Relaxed structures from a DFT study of Si on In's site next to a vacancy of In in InP (F-43m)

They can include metastable forms and reference structures, such as a clean host or a free molecule. Learned potentials proposed many of the starting structures, and made any amorphous part.

A periodic cell (In126P128Si, charge -1, net moment 1 μB), relaxed in HSE06:
255
Lattice="-11.8044 11.8044 11.8044 11.8044 -11.8044 11.8044 11.8044 11.8044 -11.8044" pbc="T T T"
P 13.274 10.329 -10.325
In 8.855 11.815 -8.855
In 11.799 8.85 -8.846
P 10.32 10.331 -7.37
P 7.37 13.276 -7.372
In 8.842 8.849 -5.892
P 10.336 7.372 -4.434
P 7.353 10.32 -4.403
P 4.417 13.24 -4.39
P 10.318 13.281 -4.426
P 7.369 16.225 -4.421
In 17.707 2.954 -2.954
In 8.863 5.892 -2.962
In 14.754 5.884 -2.969
In 11.812 8.849 -2.955
In 2.952 17.707 -2.954
In 2.966 5.966 -2.893
In 5.88 8.826 -2.935
In 2.92 11.772 -2.908
In 8.848 11.801 -2.948
In 5.896 14.75 -2.948
P 7.375 1.478 -1.474
P 13.277 1.48 -1.47
P 19.199 1.497 -1.472
P 4.422 4.426 -1.476
P 10.333 4.426 -1.476
P 16.23 4.427 -1.477
P 7.394 7.38 -1.484
P 13.287 7.372 -1.482
P 10.335 10.33 -1.479
P 7.34 13.241 -1.468
P 4.422 16.229 -1.473
P 4.321 10.191 -1.373
P 1.462 13.255 -1.45
P 1.623 7.531 -1.316
In -0.005 0.007 0.005
In 5.897 0.002 0
In 11.79 0.007 -0.004
In 17.716 0.014 -0.003
In 2.935 2.958 0.002
In 8.828 2.976 -0.002
In 14.756 2.953 0
In 11.81 5.903 -0.002
In 5.86 5.954 -0.035
Si 2.941 8.93 -0.005
In 8.864 8.856 0
In 0.108 11.65 0.048
In 5.854 11.773 0.026
In 2.947 14.745 -0.002
In 8.831 14.736 0
In 0 17.694 0
In 5.898 17.706 0.003
In 2.948 20.656 0.001
In -0.065 6.055 0.12
P 4.29 7.547 1.302
P 1.447 4.442 1.442
P 1.57 10.012 1.401
P 7.374 -1.474 1.478
P 13.275 -1.472 1.472
P 19.186 -1.472 1.474
P -1.475 1.492 1.476
P 4.418 1.482 1.474
P 10.311 1.492 1.474
P 16.235 1.481 1.478
P 13.282 4.429 1.48
P 7.333 4.475 1.462
P 10.334 7.38 1.477
P 7.381 10.329 1.472
P -1.421 13.177 1.476
P 4.411 13.271 1.483
P 1.471 16.218 1.478
P 7.374 16.227 1.48
P -1.475 19.176 1.476
P -1.302 7.563 1.687
In 2.886 5.981 2.849
In 2.903 11.681 2.828
In 11.801 -2.949 2.948
In 14.755 0.003 2.945
In 5.88 2.977 2.944
In 17.716 2.964 2.949
In 8.842 5.912 2.946
In 5.848 8.888 2.915
In 0.01 14.696 2.94
In 2.947 17.695 2.949
In 5.909 -2.954 2.962
In 2.947 0.002 2.953
In 8.843 0.008 2.953
In -0.006 2.977 2.96
In 11.8 2.955 2.951
In 14.766 5.899 2.958
In 11.812 8.856 2.955
In -2.842 11.679 3.036
In 8.855 11.808 2.956
In 5.893 14.748 2.951
In -2.941 17.683 2.95
P -1.281 10.131 4.28
P 7.39 -4.426 4.446
P 4.427 -1.474 4.429
P 10.323 -1.473 4.428
P 16.232 -1.478 4.42
P 1.472 1.485 4.423
P 7.361 1.495 4.419
P 13.278 1.476 4.428
P -1.512 4.441 4.405
P 10.317 4.432 4.424
P 16.232 4.417 4.445
P 4.387 4.5 4.366
P -4.403 7.38 4.429
P 7.334 7.393 4.385
P 13.282 7.375 4.432
P 4.414 10.346 4.42
P 10.329 10.331 4.431
P -4.392 13.244 4.408
P 1.479 13.187 4.379
P 7.381 13.284 4.431
P -1.464 16.2 4.414
P 4.42 16.22 4.43
P -4.42 19.174 4.421
P 1.475 19.178 4.428
P 1.514 7.336 4.504
In -2.882 8.94 5.811
In -0.101 11.724 5.816
In 11.808 -5.889 5.921
In 2.954 -2.956 5.904
In 8.874 -2.953 5.934
In 14.754 -2.949 5.893
In -0.001 0.006 5.904
In 5.903 0.005 5.905
In 11.798 0.004 5.904
In 17.7 -0.004 5.906
In 14.758 2.934 5.922
In -2.955 2.962 5.893
In 2.943 2.991 5.873
In 8.847 2.952 5.906
In -5.881 5.918 5.888
In -0.07 5.904 5.908
In 5.88 5.917 5.887
In 11.803 5.898 5.904
In 2.936 8.907 5.921
In 8.829 8.853 5.884
In -5.884 11.807 5.9
In 5.896 11.808 5.899
In -2.95 14.73 5.896
In 2.928 14.694 5.854
In -5.897 17.696 5.895
In 0 17.684 5.89
In 5.899 17.699 5.906
P 7.387 -7.368 7.387
P 13.294 -7.329 7.423
P 4.432 -4.426 7.383
P 10.37 -4.412 7.428
P 16.231 -4.428 7.365
P 1.479 -1.471 7.376
P 7.379 -1.472 7.384
P 13.28 -1.478 7.374
P 4.42 1.502 7.357
P 10.32 1.471 7.384
P 1.462 4.441 7.37
P 7.361 4.437 7.365
P 13.275 4.417 7.385
P -7.375 7.374 7.377
P -1.511 7.4 7.378
P 4.415 7.389 7.377
P 10.312 7.375 7.367
P -4.416 10.321 7.366
P 7.376 10.333 7.378
P 13.278 10.327 7.378
P 1.447 10.36 7.38
P -7.378 13.281 7.377
P -1.465 13.269 7.367
P 4.424 13.279 7.377
P -4.422 16.225 7.371
P 1.481 16.203 7.354
In 2.961 0.009 8.847
In -2.958 5.909 8.849
In -0.002 8.849 8.841
In -5.894 8.859 8.84
In 11.796 8.851 8.847
In -2.955 11.807 8.836
In -0.004 14.744 8.84
In -5.901 14.755 8.849
In 11.805 -8.821 8.876
In 8.858 -5.891 8.88
In 5.916 -2.957 8.872
In 11.843 -2.915 8.921
In 8.867 -0.021 8.881
In 5.909 2.947 8.857
In 11.805 2.933 8.867
In -0.005 2.952 8.852
In 2.944 5.906 8.853
In 8.851 5.89 8.855
In 5.901 8.856 8.858
In -8.853 11.805 8.854
In 2.94 11.804 8.851
In 8.855 11.814 8.855
P 13.277 -10.328 10.327
P 4.432 -1.468 10.329
P 1.478 1.479 10.325
P 7.381 1.467 10.333
P -1.494 4.415 10.33
P 4.427 4.426 10.325
P 10.324 4.409 10.336
P -4.434 7.378 10.333
P 1.469 7.376 10.334
P 7.378 7.373 10.33
P 13.274 7.375 10.327
P -7.379 10.326 10.329
P -1.48 10.33 10.324
P 4.429 10.337 10.333
P 10.328 10.33 10.329
P 10.38 -7.311 10.356
P 7.395 -4.412 10.355
P 10.318 -1.499 10.367
In 8.873 -8.804 11.803
In 5.912 -5.901 11.803
In 2.962 -2.954 11.805
In 0.008 0 11.806
In 5.933 -0.026 11.828
In 2.96 2.945 11.808
In 8.904 2.879 11.83
In -0.009 5.893 11.803
In 5.92 5.879 11.809
In -2.953 8.857 11.8
In 2.953 8.851 11.804
In 8.855 8.851 11.805
In 8.936 -3.044 11.917
P 7.385 -7.362 13.29
P 4.432 -4.427 13.286
P 1.483 -1.472 13.284
P 7.411 -1.487 13.293
P -1.475 1.475 13.281
P 4.435 1.468 13.279
P 1.476 4.423 13.279
P 7.404 4.392 13.274
P -7.379 7.377 13.288
P -1.48 7.376 13.279
P 4.436 7.369 13.275
In 8.914 -5.804 14.664
In 5.931 -2.953 14.76
In 2.96 0.006 14.769
In 5.928 2.922 14.762
In 0.002 2.955 14.763
In -2.952 5.901 14.761
In 2.957 5.897 14.754
In 5.908 8.849 14.75
P 4.433 -1.476 16.233
P 1.48 1.491 16.248
P -1.468 4.435 16.243
P 4.435 4.416 16.225
P 1.476 7.376 16.227
In 2.96 -2.948 17.706
In 0.001 0.009 17.715
In -2.949 2.958 17.715
In 2.953 2.979 17.734
P -1.466 1.493 19.194

A periodic cell (In126P128Si, charge -2), relaxed in HSE06:
255
Lattice="-11.8044 11.8044 11.8044 11.8044 -11.8044 11.8044 11.8044 11.8044 -11.8044" pbc="T T T"
P 10.332 10.33 -7.376
P 7.415 13.272 -7.415
In 8.85 8.849 -5.905
In 14.743 8.856 -5.923
In 11.8 11.805 -5.896
P 4.42 7.365 -4.422
P 10.327 7.373 -4.428
P 7.377 10.328 -4.428
P 13.278 10.327 -4.424
P 7.372 16.233 -4.436
In 8.844 5.892 -2.953
In 14.757 5.903 -2.955
In 5.897 8.848 -2.951
In 2.956 11.816 -2.958
In 11.801 8.849 -2.946
In 8.851 11.805 -2.943
In 5.887 14.771 -2.947
P 4.376 4.377 -1.463
P 10.328 4.423 -1.477
P 16.237 4.423 -1.48
P 7.361 7.36 -1.473
P 13.281 7.374 -1.473
P 4.427 10.332 -1.478
P 10.325 10.324 -1.47
P 7.372 13.286 -1.478
P 4.405 16.246 -1.491
In 2.795 20.606 -0.15
In 17.722 0 -0.001
In 2.884 2.886 0.013
In 8.846 2.943 -0.003
In 20.69 2.905 -0.028
In 14.754 2.954 0.003
In 5.873 5.872 -0.001
In 11.8 5.9 0.009
In 8.847 8.838 0.009
In 2.952 8.857 0.001
In 0.004 11.815 -0.002
In 5.907 11.804 0.006
In 2.954 14.767 -0.001
In 8.841 14.763 0.007
In 5.851 17.729 -0.002
P 1.319 22.282 1.31
P -1.339 1.372 1.372
P 4.353 19.24 1.437
P 4.424 1.47 1.469
P 10.331 1.476 1.475
P 16.235 1.473 1.472
P 1.476 4.437 1.476
P 7.375 4.424 1.474
P 13.283 4.427 1.48
P -1.477 7.383 1.478
P 4.43 7.382 1.476
P 10.329 7.375 1.482
P 16.24 7.361 1.479
P 1.482 10.335 1.483
P 7.383 10.33 1.479
P 13.281 10.323 1.481
P 4.429 13.279 1.477
P 10.321 13.282 1.476
P 1.464 16.236 1.461
P 7.355 16.249 1.47
In 2.884 0.014 2.885
In 8.846 -0.002 2.942
In 20.69 -0.027 2.904
In 0.025 2.931 2.93
In 5.898 2.949 2.948
In 0.006 14.761 2.939
In 2.943 17.714 2.919
In -0.035 20.698 2.876
In 14.754 0.003 2.953
In 11.796 2.965 2.964
In 17.708 2.952 2.951
In 2.96 5.907 2.956
In 8.852 5.9 2.969
In 14.737 5.919 2.978
In 5.921 8.847 2.966
In 11.806 8.849 2.985
In 0.003 8.86 2.956
In 2.972 11.802 2.969
In 8.878 11.782 2.976
In 5.906 14.752 2.957
P 4.376 -1.462 4.377
P 10.328 -1.476 4.422
P 16.237 -1.479 4.422
P 1.476 1.477 4.436
P 7.375 1.475 4.423
P 13.283 1.48 4.427
P -1.469 4.404 4.403
P 4.432 4.431 4.43
P 10.34 4.442 4.442
P 16.234 4.424 4.424
P 1.483 7.383 4.432
P 7.397 7.393 4.443
P -1.481 10.33 4.43
P 1.477 13.279 4.427
P 7.386 13.276 4.429
P -1.479 16.231 4.422
P 4.419 16.241 4.416
P -4.423 19.175 4.422
P 1.461 19.224 4.373
P 13.276 7.377 4.454
P 4.459 10.335 4.451
P 10.334 10.321 4.452
In 8.844 -2.952 5.891
In 14.757 -2.954 5.902
In 5.873 0 5.871
In 11.8 0.01 5.9
In 17.722 0.005 5.884
In -2.954 2.952 5.9
In 2.96 2.956 5.906
In 8.852 2.97 5.9
In 14.737 2.979 5.918
In 0.002 5.893 5.892
In 5.931 5.905 5.905
In 17.672 5.922 5.922
In -2.967 8.855 5.904
In 2.976 8.853 5.913
In 0.003 11.804 5.903
In 8.873 14.73 5.915
In -2.958 14.756 5.9
In 2.962 14.753 5.898
In 0.003 17.728 5.869
In 5.901 17.704 5.895
In 11.725 5.993 5.992
In 8.961 8.761 5.989
In 14.657 8.933 5.987
In 11.901 11.703 5.969
In 5.973 11.78 5.952
P 4.42 -4.421 7.364
P 10.327 -4.428 7.372
P 7.361 -1.472 7.359
P 13.281 -1.472 7.373
P -1.477 1.479 7.383
P 4.43 1.477 7.381
P 10.329 1.483 7.374
P 16.24 1.48 7.36
P 1.483 4.433 7.382
P 7.397 4.443 7.392
P 13.276 4.455 7.376
P -1.48 7.37 7.369
P 4.46 7.39 7.39
P 16.187 7.379 7.378
P -4.446 10.326 7.38
P 1.481 10.328 7.378
P 7.479 10.332 7.426
P 10.35 13.245 7.361
P -1.479 13.279 7.377
P 4.442 13.274 7.374
P -4.445 16.216 7.387
P 1.476 16.243 7.359
P 10.509 7.548 7.548
P 13.073 10.129 7.536
In 8.85 -5.905 8.848
In 5.897 -2.95 8.847
In 11.801 -2.946 8.849
In 8.847 0.01 8.837
In 5.921 2.966 8.846
In 11.806 2.986 8.848
In 8.961 5.99 8.76
In -5.95 8.846 8.845
In 0.001 8.847 8.847
In -2.963 11.798 8.847
In 0.002 14.762 8.843
In 14.743 -5.922 8.856
In 2.952 0.002 8.856
In 0.003 2.957 8.859
In -2.967 5.904 8.854
In 2.976 5.914 8.852
In 14.657 5.988 8.932
In 5.97 8.865 8.864
In 2.965 11.802 8.855
In -5.937 14.725 8.851
In 5.916 14.746 8.855
In 9.003 11.762 8.961
P 13.073 7.536 10.128
P 10.332 -7.376 10.329
P 7.377 -4.427 10.327
P 13.278 -4.424 10.326
P 4.427 -1.477 10.331
P 10.325 -1.469 10.324
P 1.482 1.483 10.335
P 7.383 1.479 10.329
P 13.281 1.482 10.322
P -1.481 4.431 10.33
P 4.459 4.452 10.334
P 10.334 4.453 10.321
P -4.446 7.381 10.325
P 1.481 7.379 10.327
P 7.479 7.426 10.331
P -7.419 10.324 10.324
P -1.478 10.324 10.324
P 4.442 10.326 10.325
P -4.437 13.272 10.329
P 1.477 13.281 10.323
P 7.395 13.261 10.315
P 10.636 10.417 10.416
In 11.901 5.97 11.702
In 5.918 -5.92 11.809
In 11.8 -5.895 11.804
In 2.956 -2.957 11.815
In 8.851 -2.943 11.804
In 0.004 -0.001 11.814
In 5.907 0.006 11.803
In 2.972 2.969 11.801
In 8.878 2.976 11.782
In 0.003 5.904 11.803
In 5.972 5.953 11.779
In -2.963 8.848 11.797
In 2.965 8.856 11.802
In 9.003 8.962 11.762
In -5.931 11.78 11.779
In -0.001 11.802 11.801
Si 11.73 11.799 11.799
P 10.35 7.362 13.244
P 7.415 -7.414 13.272
P 7.372 -1.477 13.285
P 4.429 1.478 13.279
P 10.321 1.476 13.281
P 1.477 4.427 13.279
P 7.386 4.43 13.275
P -1.479 7.377 13.278
P 4.442 7.375 13.273
P -4.437 10.329 13.271
P 1.477 10.323 13.281
P 7.395 10.316 13.26
In 8.873 5.916 14.729
In -5.937 8.851 14.725
In 5.916 8.855 14.745
In 8.851 -5.904 14.756
In 5.887 -2.947 14.77
In 2.954 0 14.767
In 8.841 0.007 14.762
In 0.006 2.939 14.761
In 5.906 2.958 14.752
In -2.958 5.9 14.755
In 2.962 5.899 14.752
In 0.002 8.843 14.761
P 7.371 -4.436 16.232
P 4.405 -1.491 16.245
P 1.464 1.462 16.235
P 7.355 1.471 16.249
P -1.479 4.422 16.23
P 4.419 4.416 16.24
P -4.445 7.388 16.215
P 1.476 7.36 16.242
In 5.851 -0.001 17.728
In 2.943 2.92 17.714
In 0.003 5.869 17.728
In 5.901 5.895 17.703
P 4.353 1.438 19.24
P -4.423 4.423 19.174
P 1.461 4.374 19.223
In 2.795 -0.15 20.606
In -0.035 2.876 20.697
P 1.319 1.311 22.281

A periodic cell (In126P128Si, charge -1, net moment 1 μB), relaxed in DD-r2SCAN (10.3% exact exchange):
255
Lattice="-11.784 11.784 11.784 11.784 -11.784 11.784 11.784 11.784 -11.784" pbc="T T T"
P 13.251 10.31 -10.308
In 11.777 8.835 -8.832
In 8.839 11.794 -8.84
P 10.301 10.313 -7.357
In 8.826 8.834 -5.882
P 10.317 7.36 -4.427
P 7.339 10.303 -4.396
P 4.408 13.217 -4.382
P 10.3 13.258 -4.42
P 7.356 16.197 -4.414
In 8.847 5.882 -2.957
In 14.728 5.874 -2.964
In 11.791 8.834 -2.951
In 17.675 2.949 -2.949
In 2.959 5.955 -2.889
In 5.868 8.812 -2.929
In 2.915 11.752 -2.902
In 8.832 11.781 -2.944
In 5.885 14.725 -2.943
P 7.362 1.475 -1.472
P 13.254 1.478 -1.467
P 19.166 1.494 -1.47
P 4.414 4.418 -1.474
P 10.314 4.418 -1.473
P 16.202 4.42 -1.475
P 7.38 7.368 -1.482
P 13.264 7.36 -1.48
P 10.317 10.312 -1.477
P 7.326 13.218 -1.466
P 4.413 16.2 -1.471
P 4.311 10.173 -1.369
P 1.457 13.231 -1.446
P 1.619 7.518 -1.314
In -0.006 0.006 0.004
In 5.886 0.002 -0.001
In 11.769 0.007 -0.004
In 17.686 0.014 -0.003
In 14.731 2.949 0
In 2.93 2.953 0.001
In 8.812 2.971 -0.002
In 5.849 5.944 -0.035
In 11.789 5.893 -0.002
In 8.848 8.841 -0.001
Si 2.932 8.913 -0.002
In 5.843 11.753 0.024
In 2.941 14.72 -0.003
In 8.815 14.71 -0.001
In -0.001 17.664 0
In 5.887 17.676 0.002
In 2.943 20.621 0
In -0.064 6.044 0.118
In 0.106 11.627 0.052
P 4.282 7.533 1.301
P 1.444 4.434 1.439
P 1.564 9.991 1.404
P 7.36 -1.472 1.475
P 13.251 -1.469 1.469
P 19.152 -1.469 1.471
P -1.473 1.489 1.472
P 4.41 1.479 1.471
P 10.292 1.49 1.472
P 16.206 1.478 1.475
P 13.258 4.421 1.478
P 7.32 4.467 1.46
P 10.315 7.367 1.474
P 7.367 10.311 1.469
P -1.419 13.154 1.474
P 4.402 13.247 1.481
P 1.468 16.191 1.475
P 7.36 16.198 1.477
P -1.474 19.144 1.473
P -1.296 7.548 1.686
In 2.874 5.977 2.845
In 2.896 11.661 2.825
In 11.78 -2.944 2.943
In 2.941 0.002 2.948
In 8.826 0.009 2.947
In 14.729 0.003 2.94
In 5.867 2.974 2.939
In 11.779 2.95 2.946
In 17.685 2.959 2.944
In 8.827 5.901 2.94
In 11.791 8.841 2.95
In 5.837 8.871 2.909
In 0.01 14.671 2.935
In 5.881 14.722 2.946
In -2.937 17.653 2.944
In 2.941 17.665 2.944
In 5.898 -2.949 2.957
In -0.006 2.972 2.954
In 14.741 5.889 2.953
In -2.833 11.655 3.031
In 8.838 11.787 2.951
P -1.271 10.11 4.27
P 7.377 -4.419 4.438
P 4.418 -1.471 4.421
P 10.304 -1.47 4.42
P 16.203 -1.475 4.412
P 1.468 1.482 4.415
P 7.346 1.493 4.411
P 13.254 1.473 4.42
P 19.141 1.469 4.424
P -1.51 4.433 4.397
P 10.298 4.424 4.416
P 16.204 4.409 4.437
P 4.376 4.496 4.356
P -4.395 7.367 4.42
P 7.321 7.379 4.377
P 13.259 7.362 4.424
P 4.406 10.328 4.412
P 10.311 10.313 4.422
P -4.383 13.219 4.399
P 1.475 13.165 4.372
P 7.367 13.261 4.423
P -1.462 16.173 4.406
P 4.411 16.192 4.422
P -4.414 19.141 4.413
P 1.472 19.145 4.42
P 1.493 7.341 4.479
In -2.873 8.924 5.798
In -0.1 11.704 5.807
In 2.923 14.669 5.844
In 11.787 -5.879 5.909
In 2.948 -2.951 5.894
In 8.859 -2.947 5.924
In 14.727 -2.944 5.883
In -0.002 0.006 5.894
In 5.891 0.006 5.895
In 11.777 0.004 5.893
In 17.669 -0.005 5.895
In 8.83 2.947 5.895
In 14.732 2.929 5.912
In -2.951 2.957 5.882
In 2.937 2.988 5.861
In -5.871 5.908 5.877
In -0.069 5.901 5.891
In 5.867 5.908 5.876
In 11.782 5.888 5.894
In 8.813 8.838 5.873
In 2.923 8.891 5.904
In -5.874 11.786 5.889
In 5.885 11.787 5.889
In -2.945 14.704 5.885
In -0.001 17.654 5.88
In 5.888 17.669 5.896
P 4.411 1.501 7.343
P 1.478 16.175 7.34
P 7.374 -7.355 7.374
P 13.271 -7.316 7.41
P 4.424 -4.418 7.371
P 10.352 -4.405 7.415
P 16.202 -4.421 7.352
P 1.476 -1.469 7.363
P 7.365 -1.469 7.371
P 13.256 -1.476 7.36
P 10.301 1.468 7.371
P 1.457 4.437 7.353
P 7.347 4.43 7.351
P 13.251 4.409 7.373
P -7.363 7.361 7.363
P -1.509 7.387 7.365
P 4.403 7.378 7.36
P 10.293 7.362 7.354
P -4.407 10.302 7.35
P 1.444 10.343 7.368
P 7.362 10.315 7.364
P 13.255 10.309 7.365
P -1.463 13.247 7.354
P -7.365 13.257 7.364
P 4.416 13.256 7.365
P -4.415 16.197 7.358
In 2.955 0.01 8.83
In -0.006 2.95 8.833
In 5.897 2.942 8.841
In -2.954 5.899 8.833
In 2.937 5.896 8.836
In 8.834 5.88 8.84
In 14.73 5.893 8.835
In -5.882 8.844 8.823
In -0.003 8.834 8.825
In 5.887 8.841 8.84
In 11.775 8.835 8.831
In -8.838 11.784 8.838
In -2.95 11.786 8.82
In 2.934 11.784 8.837
In 8.839 11.793 8.839
In -5.891 14.729 8.833
In -0.004 14.718 8.825
In 11.784 -8.807 8.86
In 8.841 -5.881 8.864
In 5.906 -2.952 8.858
In 11.822 -2.912 8.905
In 8.851 -0.022 8.866
In 11.784 2.926 8.852
P 13.254 -10.311 10.309
P 10.362 -7.299 10.337
P 7.384 -4.404 10.338
P 4.424 -1.464 10.311
P 10.3 -1.497 10.35
P 1.475 1.478 10.306
P 7.368 1.465 10.315
P -1.493 4.407 10.312
P 4.418 4.419 10.306
P 10.305 4.401 10.318
P -4.427 7.365 10.315
P 1.465 7.363 10.315
P 7.363 7.36 10.31
P 13.25 7.362 10.308
P -7.366 10.307 10.31
P -1.479 10.313 10.306
P 4.421 10.319 10.315
P 10.309 10.312 10.31
In 8.858 -8.789 11.782
In 5.901 -5.891 11.782
In 2.956 -2.949 11.784
In 0.007 0.001 11.785
In 5.923 -0.026 11.808
In 2.954 2.94 11.786
In 8.888 2.873 11.809
In -0.01 5.882 11.782
In 5.909 5.869 11.788
In -2.949 8.841 11.779
In 2.947 8.836 11.783
In 8.838 8.835 11.784
In 8.923 -3.039 11.9
P 7.372 -7.349 13.267
P 4.424 -4.42 13.263
P 1.48 -1.469 13.261
P 7.399 -1.485 13.27
P -1.473 1.473 13.258
P 4.427 1.466 13.255
P 1.473 4.416 13.255
P 7.391 4.384 13.25
P -7.367 7.365 13.265
P -1.478 7.363 13.256
P 4.428 7.356 13.252
In 8.9 -5.794 14.638
In 5.92 -2.948 14.735
In 2.955 0.007 14.743
In 0.001 2.949 14.736
In 5.919 2.915 14.736
In -2.947 5.891 14.735
In 2.952 5.886 14.728
In 5.897 8.834 14.724
P 4.425 -1.473 16.204
P 1.477 1.489 16.22
P -1.467 4.427 16.214
P 4.428 4.407 16.196
P 1.473 7.363 16.198
In 2.954 -2.943 17.675
In 0 0.008 17.684
In -2.945 2.952 17.683
In 2.947 2.973 17.703
In 5.897 5.882 17.668
P -1.464 1.49 19.16
